Computed values

Calculations on a substitutional manganese impurity at the nickel site in NiAl in Pm-3m with RPBE (remark: it's magnetic in only some functionals) yield a local magnetic moment of the Mn defect atom, positive when parallel to the cell's total moment of 2.46 μB.
Calculations on a substitutional manganese impurity at the silicon site in CoSi in P213 with RPBE yield a local magnetic moment of the Mn defect atom, positive when parallel to the cell's total moment of 3.23 μB.